| crystal | space group | system | method | remark | formation energy [eV] |
|---|---|---|---|---|---|
| Si8CGe7 | Cm | neutral interstitial hydrogen (H(i)), 32-atom cell, μi = μi(pure element) | r2SCAN meta-GGA | - | 1.45 |
| Ru6NbTa2Ti3 | I4mm | neutral titanium antisite on the ruthenium site (Ti(Ru)) (site 2 of 3), 24-atom cell, μi = μi(pure element) | r²SCAN+SOC | - | 0.10 |
| Pd3ZrSc2 | P4/mmm | neutral palladium-site vacancy (V(Pd)) (8-fold site), 24-atom cell, μi = μi(pure element) | DFT (PBEsol) | - | 2.40 |
| AlIn6Mg5 | Immm | neutral indium-site vacancy (V(In)) (next to 1 Al, 4 In and 7 Mg), 36-atom cell, μi = μi(pure element) | MACE-MPA-0 (machine-learned potential) | - | 0.62 |
| Al2GaN2As | P1 | neutral aluminum antisite on the arsenic site (Al(As)) (site 2 of 2), 24-atom cell, μi = μi(pure element) | PET-OMAD-S (machine-learned potential) | - | 2.57 |
| AlGaAs2 | Pm | neutral gallium self-interstitial (Ga(i)), 48-atom cell, μi = μi(pure element) | vdW-DF3-opt2 | doubtful: it includes the strain energy of another functional's geometry | 2.79 |
| Al3In2PdY3 | P31m | neutral interstitial boron (B(i)), 27-atom cell, μi = μi(pure element) | vdW-DF3-opt2 | doubtful: it includes the strain energy of another functional's geometry | 1.30 |
| AlGa3P2As2 | Cmm2 | neutral phosphorus antisite on the gallium site (P(Ga)) (site 2 of 2), 32-atom cell, μi = μi(pure element) | PET-OMat-S (machine-learned potential) | - | 2.41 |
| AgPt9Ta2 | P4/mmm | neutral platinum-site vacancy (V(Pt)) (site 3 of 4), 24-atom cell, μi = μi(pure element) | revTPSS | doubtful: it includes the strain energy of another functional's geometry | 2.57 |
| Pd7La | Fm-3m | neutral palladium antisite on the lanthanum site (Pd(La)), 32-atom supercell, Pd-rich conditions | optB88-vdW | doubtful: it includes the strain energy of another functional's geometry | 0.30 |
| In3AgAuPtY3 | P3 | neutral interstitial hydrogen (H(i)), 27-atom cell, μi = μi(pure element) | DFT (PBEsol) | - | -0.46 |
| Ga6P2As3Sb | Pmm2 | neutral phosphorus-site vacancy (V(P)), 24-atom cell, μi = μi(pure element) | r2SCAN meta-GGA | - | 3.49 |